- ZrPt5Sb (P4/mmm): DFT (r2SCAN) mean Bader charge (Zr) 1.98 e, mean Bader charge (Pt) -0.57 e, mean Bader charge (Sb) 0.86 e